Computed values

Formula	Case	Theory	Remark	Result
single gas-phase pair of neutral Sc and Ru atoms	lowest-energy state found, zero impact parameter, as a function of c.m. collision energy	scalar-relativistic CCSD(T)	not checked against measurements	distance of closest approach (at 10 eV) 1.380 Å; distance of closest approach (at 30 eV) 1.223 Å; distance of closest approach (at 100 eV) 1.004 Å; distance of closest approach (at 300 eV) 0.800 Å; distance of closest approach (at 1000 eV) 0.583 Å; distance of closest approach (at 3000 eV) 0.400 Å
single gas-phase pair of neutral Cu and Os atoms	lowest-energy state found, zero impact parameter, as a function of c.m. collision energy	scalar-relativistic r²SCAN	not checked against measurements	distance of closest approach (at 300 eV) 0.866 Å; distance of closest approach (at 1000 eV) 0.653 Å; distance of closest approach (at 3000 eV) 0.480 Å